DFT results

| Compound | Space group | Case | Method | Remark | Result |
|---|---|---|---|---|---|
| Cu2ZnIn2S5 | Cm | N on S's site, site 2a at 0.3 0 0.53 | r²SCAN with HSE06 band edges | - | transition level above valence band (0/-1) 0.09 eV; transition level below conduction band (0/-1) 1.07 eV |
| C₈H₈O₂ | #14 | F on the O site (F_O), crystallographic site 4e, x/a = 0.11, y/b = 0.05, z/c = 0.87 | DD-RSH-CAM | further charges may be stable | transition level above valence band (+1/-1) 2.95 eV; transition level below conduction band (+1/-1) 2.49 eV |
| YBiP₂O₈ | #119 | Mg on the Y site (Mg_Y) | DD-RSH-CAM | further charges may be stable | transition level above valence band (0/-1) 1.18 eV; transition level below conduction band (0/-1) 6.47 eV |
| monoclinic HfO2 | P21/c | Nb on Hf's site next to S on O's site | PBE0 | Nb_Hf–S_O(+7) may not be converged; a level of Nb_Hf–S_O may be missing | transition level above valence band (+7/+5) 1.01 eV |